When CuRh (space group Pm-3m) is calculated with r²SCAN, the net moment is 0.58 μB/atom.
We ran GFN1-xTB (tight binding) on hcp elemental ruthenium ((0001) in-plane biaxial strain of -1%) and found that its energy relative to the unstrained cell is 4.506 meV/atom and its mean in-plane stress, positive in tension is -5.230 GPa.
When Cs2O6IBr (space group Cm) is calculated with GGA-PBEsol, the shortest distance from O to its first shell of neighbours is 1.678 Å and the longest distance from O to its first shell of neighbours is 1.833 Å.
We ran GFN1-xTB (tight binding) on Si5Sn (space group I-4m2) (fixed GeSi5 cell) and found that its elastic constant C44 is 34.41 GPa.